At the r2SCAN+rVV10 level, a-(Ta2O5)0.382(BaO)0.279(TiO2)0.25(Nb2O5)0.088 (remark: a learned potential made the glass; this method failed its lab check; its conductivities tend to be low) shows an Allen-Feldman thermal conductivity at 300 K of 0.626 W/m·K and a thermal diffusivity (300 K) of 0.292 mm²/s.

According to r2SCAN+rVV10, amorphous Zr50Ti39La11 oxide (remark: a learned potential made the glass; this method failed its lab check; its conductivities tend to be low) has an Allen-Feldman thermal conductivity at 300 K of 0.989 W/m·K and a thermal diffusivity (300 K) of 0.396 mm²/s.

At the r2SCAN+rVV10 level, amorphous Si58C19H16O7 at 2.481 g/cm³ (remark: a learned potential made the glass; this method failed its lab check; its conductivities tend to be low) shows an Allen-Feldman thermal conductivity at 300 K of 0.756 W/m·K and a thermal diffusivity (300 K) of 0.394 mm²/s.

At the r2SCAN+rVV10 level, amorphous Ti85Bi8Si7 oxide (remark: a learned potential made the glass; this method failed its lab check; its conductivities tend to be low) shows an Allen-Feldman thermal conductivity at 300 K of 1.06 W/m·K and a thermal diffusivity (300 K) of 0.423 mm²/s.

According to r2SCAN+rVV10, amorphous Sb18Si7Te70Se5 (remark: a learned potential made the glass; this method failed its lab check; its conductivities tend to be low) has an Allen-Feldman thermal conductivity at 300 K of 0.137 W/m·K and a thermal diffusivity (300 K) of 0.121 mm²/s.

According to r2SCAN+rVV10, a-(La2O3)0.336(Ta2O5)0.191(SiO2)0.321(HfO2)0.153 (remark: a learned potential made the glass; this method failed its lab check; its conductivities tend to be low) has an Allen-Feldman thermal conductivity at 300 K of 0.618 W/m·K and a thermal diffusivity (300 K) of 0.292 mm²/s.

At the r2SCAN+rVV10 level, a-SiO1.106N0.596 (remark: a learned potential made the glass; this method failed its lab check; its conductivities tend to be low) shows an Allen-Feldman thermal conductivity at 300 K of 1.03 W/m·K and a thermal diffusivity (300 K) of 0.560 mm²/s.

At the r2SCAN+rVV10 level, amorphous Si60B32Zr8 oxide (remark: a learned potential made the glass; this method failed its lab check; its conductivities tend to be low) shows an Allen-Feldman thermal conductivity at 300 K of 0.688 W/m·K and a thermal diffusivity (300 K) of 0.414 mm²/s.